crystal  space group  case  functional  remark  magnetic moment [μB per atom]  expt.
Cr3Si  Fm-3m  -  r²SCAN  doubtful  0.50  -
Cs₂KTiF₆  Fm-3m, cubic  -2.25% (111) biaxial strain  optB86b-vdW+SOC  -  0.10  -
Fe₅MnNi₆  Immm, orthorhombic  -  TM  -  1.62  -
U₂Mn₃Si  P6₃/mmc, hexagonal  -  r²SCAN  doubtful  0.38  -
TaMnPd₆  P4/mmm, tetragonal  under 5 GPa  r2SCAN-L  -  0.57  -
Hf₃VS₈  R-3m, rhombohedral  -  AM05  -  0.08  -
Fe₄CoAl₂  R-3m, rhombohedral  -  LDA  -  0.98  -
FeAg₃C₆N₆  P-31m, trigonal  -  HSE06  -  0.06  -
Zr₂MnS₄  Fd-3m, cubic  alternating spin-up and spin-down (001) planes  HSE06  -  0.00  -
URh₂Ge₂  I4/mmm, tetragonal  +2.4% axial strain along [100] at fixed cross-section  PBEsol+SOC  -  0.00  -
Co₃Sn₂AgIn₂  R3m, rhombohedral  -  LDA  -  0.13  -
ZnV₂O₄  I4₁/amd, tetragonal  under 6 GPa  AM05  -  0.00  -
MnPd₅Si  P4/mmm, tetragonal  +3.6% (001) biaxial strain  LDA  -  0.57  -
Fe₃PtNi₄  Pmmm, orthorhombic  -  PBEsol  -  1.36  -
Co₃PdNi₄  C2/m, monoclinic  +1% (100) biaxial strain  r²SCAN  -  1.10  -
Ca₂CrO₄  I4/mmm, tetragonal  -  PBEsol  -  0.27  -
Mn₅Rh  Cmmm, orthorhombic  -  PBEsol  -  0.00  -
HfZrVTe₆  Cm, monoclinic  moments aligned ferromagnetically  HSEsol  -  0.19  -
FePt₂Pd  Pmmm, orthorhombic  -  r²SCAN  -  1.05  -
Co₂PtNi₃  P3m1, trigonal  -1.2% (0001) biaxial strain  PBEsol  -  0.93  -
FeMn₂Pt₃  P3m1, trigonal  -  r²SCAN  not the ground state  1.93  -
CaFeSb₂O₆  R3, rhombohedral  -  PBEsol+SOC  -  0.40  -
L21 TaCo₂Al  -  +0.5% (001) biaxial strain  MVS  -  0.50  unstrained TaCo2Al (L2_1, Fm-3m): saturation moment per atom = 0.375 μB
MgCrFe₂B₄  Pmmm, orthorhombic  -  SOGGA  -  0.26  -